Calculated properties

## orthorhombic BaSrAu3Pb4As [Pmm2]
MS-PBEl results
E_form: -0.4 eV/atom

## rhombohedral MgSnSi2O6 [R-3]
HSE results
remark: doubtful: it includes the strain energy of another functional's geometry
E_form: -2.4 eV/atom

## tetragonal Ti3Mn2Pd [P4/mmm]
RPA@r²SCAN results
E_form: -0.4 eV/atom

## cubic MoCo2Al [Fm-3m]
RPA@PBEsol results
remark: doubtful: it includes the strain energy of another functional's geometry
E_form: -0.1 eV/atom

## Al2Si4Se11 [P-1]
SevenNet-l3i5+D3(BJ) (machine-learned potential) results
E_form: -0.4 eV/atom

## La3YSc2O9 [P3m1]
r²SCAN results
E_form: -3.7 eV/atom

## cubic AgHgF3 [Pm-3m]
GGA-PBEsol results
E_form: -0.9 eV/atom

## hexagonal Zr6CuGa2 [P-62m]
MS1 results
remark: doubtful: it includes the strain energy of another functional's geometry
E_form: -0.4 eV/atom

## Mg6SiGe3 [Cm]
WC results
remark: doubtful: it includes the strain energy of another functional's geometry
E_form: -0.2 eV/atom

## orthorhombic LaYAl2O6 [Pmma], Pmma atomic arrangement with 67% mixed pairs
DFT-LDA results
remark: doubtful: it includes the strain energy of another functional's geometry
E_form: -3.7 eV/atom

## triclinic PN2F5 [P1]
rev-vdW-DF2 results
E_form: -2.0 eV/atom

## tetragonal MgSnTe2 [P4/nmm]
PET-OMAD-S (machine-learned potential) results
E_form: -0.5 eV/atom

## NbNi4 [R-3m]
r²SCAN+rVV10 results
E_form: 0.2 eV/atom

## rhombohedral CBrN [R3m]
MS-B86bl results
remark: doubtful: it includes the strain energy of another functional's geometry
E_form: 0.5 eV/atom
experiment: CBrN (Pmmn): formation enthalpy = 33.58 kcal/mol (298 K)

## cubic Cu2CoSn [F-43m]
AM05 results
remark: doubtful: it includes the strain energy of another functional's geometry
E_form: 0.1 eV/atom

## rhombohedral SnSHCl [R3m]
RPA@r²SCAN results
E_form: 0.0 eV/atom

## cubic BaAu [Pm-3m]
WC results
remark: doubtful: it includes the strain energy of another functional's geometry
E_form: -0.7 eV/atom

## V2FeGa [Ama2]
AM05 results
remark: doubtful: it includes the strain energy of another functional's geometry
E_form: -0.3 eV/atom

## monoclinic CuNiO2 [C2/m]
GGA-PBEsol results
E_form: -0.8 eV/atom

## monoclinic BaPbIn4O8 [Pm]
GGA-PBEsol results
E_form: -1.6 eV/atom

## orthorhombic BaFeNiP2 [F222]
optB88-vdW results
remark: doubtful: it includes the strain energy of another functional's geometry
E_form: -0.9 eV/atom

## orthorhombic TaV3Pt4 [Pmm2]
PET-OMat-S (machine-learned potential) results
E_form: -0.5 eV/atom

## C56H62Si2 [P-1]
rVV10 results
E_form: -0.1 eV/atom

## Sr3NbFe2O9 [P-3m1]
HSE results
remark: doubtful: it includes the strain energy of another functional's geometry
E_form: -2.5 eV/atom

## orthorhombic La3ScBiSb3 [Amm2]
r²SCAN results
E_form: -1.3 eV/atom

## trigonal Ni7Ge2Si2 [P3m1]
DFT-LDA results
remark: doubtful: it includes the strain energy of another functional's geometry
E_form: -0.4 eV/atom

## tetragonal CdCuTiSe4 [I-4]
MACE-MPA-0 (machine-learned potential) results
remark: doubtful: it relaxed to a cell whose proportions differ from the given one's by over 8%
E_form: -0.5 eV/atom

## tetragonal PbHg3Te4 [I-42m]
r²SCAN results
E_form: -0.2 eV/atom

## NaInAs [C2/m]
DFT-LDA results
remark: doubtful: it includes the strain energy of another functional's geometry
E_form: -0.3 eV/atom

## trigonal Ni3RhPt2 [P3m1]
GGA-PBEsol results
E_form: 0.1 eV/atom

## orthorhombic LaZn2GeP [Cmcm]
MACE-MPA-0 (machine-learned potential) results
E_form: -0.6 eV/atom

## rhombohedral HgAl4Sb4Te [R3m]
GGA-PBEsol results
E_form: -0.1 eV/atom